{"formula": "half-Heusler MnNiSb", "sg": "F4̄3m, #216", "experimental value": "saturation moment per atom = 1.3 μB (half-Heusler, approximate value)", "xc": "r²SCAN", "magnetic moment per atom [Bohr magnetons per atom]": 1.35}
{"formula": "SOF₂(102̄) surface", "sg": "P2₁/c, #14", "xc": "r2SCAN+rVV10", "surface energy γ [J/m^2]": 0.11}
{"formula": "La₂Ti₂O₇ pyrochlore", "xc": "HSE06", "magnetic moment per atom [Bohr magnetons per atom]": 0.00}
{"formula": "PbGeTeSe", "sg": "Pmn2₁, #31", "xc": "r2SCAN+rVV10", "V/N [A^3/atom]": 28.1}